According to rev-vdW-DF2//r2SCAN+rVV10, the reaction AlEt3 → AlEt2* + Et* (AlEt3 = triethylaluminium) at a full inhibitor layer of butanethiol (bound by BuSH → C4H9S* + ½ H2; 5.9 per nm²), less one molecule per cell, on clean molybdenum (110) surface (1.54 nm² of surface per supercell) (remark: not checked against measurements; the inhibitors move aside, over an unknown barrier; the top may be a constrained point on the way into the layer) has a saddle-point energy relative to the isolated reactants of 2.95 eV and an ETS(inhibited) − ETS(uninhibited), each at its best site of 5.11 eV. At the r²SCAN level, a Zn atom (bonded to 4 O; 2.41 Å from the defect) at interstitial H (charge +1; as a hydroxyl; nearest metals Zn at 2.4 Å, In at 2.5 Å, Zn at 2.8 Å, Zn at 2.9 Å and Ga at 3.2 Å) in low-density non-crystalline InGaZnO4 (mass density 4.75 g/cm³) (remark: not checked against measurements; a learned potential made the glass; includes a lasting rearrangement of the glass; without the cell's charged background, about 0.2 eV higher per unit of positive charge; with the core hole its sign may differ) shows an initial-state contribution to the Zn 1s binding energy shift from the average over Zn atoms in the defect-free film of 0.42 eV and an initial-state contribution to the Zn 1s binding energy shift, referenced to the same atom with no defect present of 0.21 eV.